O vacancy with added F near the interface of SiO2 on the polar faces of 4H-SiC (model 3), 0.8 Å into a-SiO$_{2}$ from interface 1 (a-SiO$_{2}$ on Si-face (0001) 4H-SiC) | HISS (remark: one site in one model; the passivant doesn't stay bonded at the defect; the same calculation in HSE06 missed its lab check) | E(0/-1) − E$_{V}$ in terms of the 4H-SiC valence band edge 2.79 eV